DFT results

[DFT-r2SCAN] GeSi11 [Pmm2], As substituting for Si (site 2 of 7), 1 in 22: cell length a = 3.863 angstrom, b-axis lattice constant = 11.65 angstrom, cell length c = 5.418 angstrom, average distance from the dopant site to its 4 nearest neighbors = 2.434 angstrom, volume change per atom = 0.071 %
[DFT-PBE] WGeSi [Cm]: cell length a = 12.74 angstrom, b-axis lattice constant = 3.285 angstrom, cell length c = 8.066 angstrom, conventional unit cell angle β = 129.2 deg
[DFT-PBEsol] ordered Si0.125Ge0.875 [P3m1]: cell length a = 3.982 angstrom, cell length c = 13.04 angstrom
[DFT-r2SCAN] YN [P63/mmc]: cell length a = 4.018 angstrom, cell length c = 4.905 angstrom
[r²SCAN+rVV10] MoPI [P63mc]: cell length a = 3.390 angstrom, cell length c = 12.67 angstrom
[DFT-PBE] C11b Cr2Al, point defect Pb(Al), substitution level 1/9: cell length a = 2.976 angstrom, cell length c = 8.752 angstrom, average distance from the dopant site to its 14 nearest neighbors = 2.819 angstrom, volume change per atom = 2.500 %
[DFT-PBE] ordered Ta1.5Nb1.5CN2 [Pm], point defect O(N) (site 4 of 4), dopant: O, 8.33%: cell length a = 5.221 angstrom, b-axis lattice constant = 5.869 angstrom, cell length c = 5.304 angstrom, average distance from the dopant site to its 5 nearest neighbors = 2.196 angstrom, volume change per atom = 0.004 %
[DFT-PBEsol] InGaN2 [P3m1], under +1% of biaxial strain in the (0001) plane (on the ordered crystal's own axes): cell length a = 3.388 angstrom, cell length c = 5.456 angstrom
[DFT-PBEsol] In2SnSiO7 [Cm]: cell length a = 6.563 angstrom, b-axis lattice constant = 8.875 angstrom, cell length c = 5.124 angstrom, ρ = 5.532 g/cm³, nearest-neighbor distance averaged over all atoms = 1.835 angstrom, conventional unit cell angle β = 100.8 deg
[DFT-PBEsol] NbTi3Si2Ge2 [Pmmm], point defect Sb(Si), dopant: Sb, 12.5%: cell length a = 3.611 angstrom, b-axis lattice constant = 4.567 angstrom, cell length c = 7.533 angstrom, average distance from the dopant site to its 12 nearest neighbors = 2.936 angstrom, volume change per atom = 2.253 %
[DFT-r2SCAN] Ga2S2Te [I4_1md], point defect As(Te), dopant: As, 25%: cell length a = 7.082 angstrom, cell length c = 10.28 angstrom, average distance from the dopant site to its 2 nearest neighbors = 2.440 angstrom, volume change per atom = -1.096 %
[DFT-PBEsol] BiSbSeTe2 [Cm]: cell length a = 19.89 angstrom, b-axis lattice constant = 4.238 angstrom, cell length c = 7.335 angstrom, ρ = 7.208 g/cm³, nearest-neighbor distance averaged over all atoms = 2.939 angstrom, conventional unit cell angle β = 97.65 deg